Computed values

transition-state theory on HSE06-D3(BJ)//r²SCAN+rVV10 gives Mo(CO)6 adsorbed on a full inhibitor layer of bis(dimethylamino)dimethylsilane (bound by SiMe2(NMe2)2 + H* → SiC4H12N* + C2H7N; 1.8 per nm²) on amorphous Al2O3 surface bearing 7.2 OH groups per nm² (1.11 nm² surface unit cell, gas-phase pressure of 10 Pa) (remark: not checked against measurements; one patch of a glass that a learned potential made; the slab has a lower form; with estimated vibrations) a log10(equilibrium coverage) of the molecularly adsorbed species at 250 °C, as a fraction of sites and with reactions neglected of -7.7.
DFT-r2SCAN gives a Zn atom (bonded to 4 O; 2.58 Å from the defect) at interstitial H (charge -1; as a hydroxyl; nearest metals Zn at 2.3 Å, Zn at 2.4 Å, Ga at 2.5 Å, Zn at 2.5 Å and Zn at 2.6 Å) in amorphous Ga-Zn-O with Ga:Zn = 1:5 (remark: such values missed their lab check; a learned potential made the glass; it may ionize in a larger cell; metals trap two of the electrons, and in HSE06 such forms are almost never as stable as charge +1; includes a lasting rearrangement of the glass) a ⁶⁷Zn quadrupole coupling constant (C_Q) of -14.0 MHz and a ηQ of 0.50.
r²SCAN ΔSCF predicts that a Zn atom (with a share of the trapped electrons; neighbours O at 1.96, 2.09 and 2.34 Å; nearest metal Zn at 2.49 Å; 2.47 Å from the defect) at interstitial H (charge -1; as a hydroxyl; nearest metals Ga at 2.4 Å, Zn at 2.5 Å, Zn at 2.5 Å, Zn at 2.9 Å and Ga at 3.1 Å) in low-density amorphous InGaZnO4 (5.53 g/cm³) (remark: not checked against measurements; a learned potential made the glass; it may ionize in a larger cell; metals trap two of the electrons, and in HSE06 such forms are almost never as stable as charge +1; includes a lasting rearrangement of the glass; without the cell's charged background, about 0.2 eV higher per unit of positive charge) has a Zn 2p core-level binding energy shift relative to the Zn average in the defect-free film of -0.20 eV.
r²SCAN+rVV10 gives scandium-doped wurtzite AlN (8.33% of cation sites) ((0001) film, εxx = εyy = +3%, single SQS cell (Al44Sc4N48)) a theoretical density of 3.195 g cm⁻³, an effective polar phonon frequency normal to the c axis of 614 cm^-1 and an effective polar-mode frequency along the c-axis of 544 cm^-1.
DFT-r2SCAN gives wurtzite GaN with Li on 4.17% of the cation sites and Si on 8.33% of the cation sites (stress-free, one quasi-random Ga42Si4Li2N48 cell) (remark: the same calculation in r2SCAN+rVV10 missed its lab check) an optical dielectric constant normal to the c-axis of 5.24 and an extraordinary component of the high-frequency dielectric tensor, E ∥ c of 5.39.
RPBE//rev-vdW-DF2 gives aluminum–ligand bond scission Al(CH3CH(CH2)CH3)(CH2CHCH2)* → Al(CH2CHCH2)* + CH3CH(CH2)CH3* on Al/Rh-terminated RhAl(110) an ETS − EIS, with the adsorbed reactant as initial state of 0.95 eV.
r²SCAN+rVV10//rev-vdW-DF2 gives the reaction CH3C(O)NC* → CH2C(O)NC* + H* on Ru(10-15) (remark: not checked against measurements) a ΔE_rxn (species adsorbed separately) of -0.39 eV.
DFT-r2SCAN predicts that As substituting for Si at the coincidence interface of C54 TiSi2(001) with Si-terminated 3C-SiC(111) (substituting on the most compressed Si site, one solute atom per 0.59 nm², matched at 3:7 surface cells, rotated by 10.7°, SiC strained by 1.6% and 1%, with a the shortest axis and c the longest) (remark: not checked against measurements; an idealized interface, with no sites tried inside the SiC) has an E_seg relative to a substitutional site in bulk TiSi2 (negative if bound) of 0.25 eV.
DFT-PBEsol predicts that off-center O on Si's site in ditantalum silicide (Ta2Si) (space group #140) (remark: not checked against measurements) has a relative formation energy of O (most stable site = 0) under extreme Ta-rich conditions, at which a native defect forms at no energy cost of 0.00 eV, a relative formation energy of O (most stable site = 0) under extreme Si-rich conditions, at which a native defect forms at no energy cost of 3.13 eV and a formation energy above that of the most favorable O site, for chemical potentials at the middle of their allowed range of 1.19 eV.
DFT-r2SCAN predicts that the (101)[010] symmetric tilt grain boundary in θ-CuAl2 (remark: a lower structure may exist) has a largest interstitial site radius, taken to the nearest atomic centre rather than the atom's surface of 2.37 angstrom.
ωB97X-D3(BJ) gives gaseous TaBr5⁺ (doublet, rearranged, cation of: tantalum pentabromide) a zero-point energy of 0.124 eV and a highest harmonic vibrational frequency of 333 cm^-1.
DFT-r2SCAN predicts that a Ga atom (bonded to 4 O; 3.91 Å from the defect) at interstitial H (charge -1; as a hydroxyl; nearest metals Ga at 2.4 Å, In at 2.5 Å, Ga at 2.6 Å, In at 2.6 Å and In at 2.7 Å) in amorphous In-Ga oxide (In:Ga = 2:1) (remark: such values missed their lab check; a learned potential made the glass; metals trap two of the electrons, and in HSE06 such forms are almost never as stable as charge +1) has a ⁷¹Ga quadrupole coupling constant (C_Q) of 13.9 MHz and a ηQ of 0.56.